Calculated properties

1. AuRu(SO4)2 (space group P-1), 197Au Mössbauer spectrum: r2SCAN quadrupole splitting (Au) -2.88 mm/s, field gradient Vzz (Au) -26.3 ×10²¹ V/m², field gradient's asymmetry (Au) 0.45
2. Y8RuAu2 (space group C2/m), 197Au Mössbauer spectrum: r2SCAN quadrupole splitting (Au) -2.26 mm/s, field gradient Vzz (Au) -20.5 ×10²¹ V/m², field gradient's asymmetry (Au) 0.47
3. Au2 La2 Sn1 (space group Immm, no. 71): r2SCAN field gradient Vzz (Au) 22.2 ×10²¹ V/m², field gradient's asymmetry (Au) 0.18
4. Al3 Fe1 Ni12 (space group P4/mmm, no. 123): r2SCAN + spin-orbit coupling magnetic anisotropy constant -0.080 MJ/m³, magnetic anisotropy energy -0.015 meV per magnetic atom
5. AgZn2GaO4 (space group I-42m), Ga on Zn's site, in equilibrium with the phases into which the crystal would decompose: r2SCAN with HSE06 band edges (remark: further charges may be stable) formation energy with Fermi level at valence band top (charge +1) -0.65 eV
6. In17 Sr2 (space group R-3m, no. 166): r2SCAN energy above hull 40 meV/atom
7. As1 Au1 Te1 (space group Ima2, no. 46), Mössbauer hyperfine parameters of 197Au: r2SCAN+rVV10 quadrupole splitting (Au) 3.19 mm/s, field gradient Vzz (Au) 29.8 ×10²¹ V/m², field gradient's asymmetry (Au) 0.25
8. cadmium sulphate (CdSO4) (space group Cmcm, no. 63), T = 300 K: r2SCAN median lifetime (heat carriers along the best direction) 3.2 ps
9. F19 O5 V6 (space group P1, no. 1): r2SCAN+U+rVV10 energy above hull 19 meV/atom
10. Ga2 Hg1 Se2 (space group R-3m, no. 166): r2SCAN + spin-orbit coupling undoped carriers of each sign (600 K) 6.5e+13 per cm³
11. TaRhIrAl (space group I-4m2): r2SCAN field gradient Vzz (Ta) -3.97 ×10²¹ V/m², quadrupole coupling size (Ta) 304 MHz, highest NQR line (Ta) 65.2 MHz
12. Ba5MgAu2 (space group I4/mcm): r2SCAN field gradient Vzz (Mg) -0.57 ×10²¹ V/m², quadrupole coupling size (Mg) 2.74 MHz, highest NQR line (Mg) 0.821 MHz, field gradient Vzz (Au) 6.63 ×10²¹ V/m², field gradient's asymmetry (Au) 0.17, quadrupole coupling size (Au) 87.6 MHz
13. Fddd BaAu2P4(001) grown on F-43m CdTe(110): r2SCAN+rVV10 with HSE06 band edges valence offset (film less substrate) 0.95 eV, conduction offset (film less substrate) 0.42 eV
14. Cl6 Li1 Os1 (space group C2/m, no. 12): r2SCAN + spin-orbit coupling magnetic anisotropy constant 1.69 MJ/m³, magnetic anisotropy energy 1.9 meV per magnetic atom
15. MnOF2 (space group P21/c): r2SCAN+U distance to the next valence band of its spin 0.00 eV
16. a-Sr0.9Mg0.1O on top of GaN: r2SCAN with hybrid band edges (remark: a learned potential made the glass; this method missed its lab check) hole barrier 0.26 eV
17. Cu1 Fe4 Ni15 (space group P4/mmm, no. 123): r2SCAN + spin-orbit coupling magnetic anisotropy constant -0.19 MJ/m³, magnetic anisotropy energy -0.014 meV per magnetic atom
18. Cu2 Ge1 (space group I4/mmm, no. 139): r2SCAN least unscreened plasma energy over polarisations 6.92 eV, lowest plasmon 17.87 eV
19. HoNi2Ge2 (space group I4/mmm): r2SCAN wavelength (dip in reflectance) 570 nm, reflectance (dip in reflectance) 36 %
20. Au1 Cu2 Mg2 Sc2 Zn1 (space group P-4m2, no. 115): r2SCAN field gradient Vzz (Au) 0.75 ×10²¹ V/m², field gradient's asymmetry (Au) 0.00, quadrupole coupling size (Au) 9.87 MHz, highest NQR line (Au) 4.94 MHz
21. K2Mg(CO3)2 (space group R-3m), at 300 K: r2SCAN median free path (heat carriers) 9.0 nm, median lifetime (heat carriers) 3.1 ps
22. antiperovskite Mn3ZnN (space group Pm-3m, no. 221), neutral vacancy on the Zn sublattice, under zinc-rich conditions: r2SCAN (remark: ends as Mn on Zn's site, 4.8 Å from a vacancy of Mn) formation energy 1.2 eV
23. Ag(111) on graphite-type C(0001): r2SCAN+rVV10 (remark: this method failed its lab check) work of separation 0.48 J/m², work of adhesion (at most twice the metal's surface energy) 0.48 J/m²; vs measured: Ag on C (diamond): work of adhesion = 0.45 J/m² (1273 K, liquid metal, contact angle)
24. monolayer MoTe2 on Al(111): r2SCAN+rVV10 change of vacuum level on adding the sheet -0.004 eV
25. Al7 B1 N8 (space group Cm, no. 8), substitutional vanadium on the Al site, 4b site (0.34, 0.24, 0.17), under growth conditions most favorable to the defect: r2SCAN with HSE06 band edges formation energy with Fermi level at valence band top (charge +1) -1.28 eV
26. Cu2F3 (space group P-1): r2SCAN+U magnetisation 0.19 T
27. H4 Mg2 Os1 (space group Cmcm, no. 63), Mössbauer hyperfine parameters of 189Os: r2SCAN quadrupole coupling (Os) -7.39 mm/s, field gradient Vzz (Os) -10.4 ×10²¹ V/m², field gradient's asymmetry (Os) 0.61
28. HfTiO4 (space group P2/c), Nb on Ti's site: r2SCAN with HSE06 band edges (remark: further charges may be stable) transition level above valence band (+1/0) 4.06 eV, transition level below conduction band (+1/0) 0.77 eV
29. FeBr3 (space group R-3): r2SCAN + spin-orbit coupling orbital moments (spins along c, Fe) 0.063 μB, orbital moments (spins along c, Br) 0.018 μB, orbital moments (spins along a, Fe) 0.061 μB, orbital moments (spins along a, Br) 0.017 μB
30. ordered Ba1.5Ca0.5Si (space group Ibam, no. 72), vacancy on the Ba sublattice, 4a (0, 0, 0.25): HSE06 transition level above valence band (0/-1) 0.00 eV, transition level below conduction band (0/-1) 0.34 eV, transition level above valence band (-1/-2) 0.02 eV, transition level below conduction band (-1/-2) 0.33 eV
31. Ba3 Ni1 (space group Cmcm, no. 63): r2SCAN+rVV10 states at Fermi level 0.75 per eV per atom, unenhanced Sommerfeld coefficient 7.08 mJ/(mol K²)
32. glassy La2O3, Ni interstitial: HSE06 (remark: this method failed its lab check; a learned potential made the glass) standard deviation over sites of the transition level above valence band (+3/+2) 0.10 eV, standard deviation over sites of the transition level above valence band (+2/+1) 0.29 eV, standard deviation over sites of the transition level above valence band (+1/0) 0.16 eV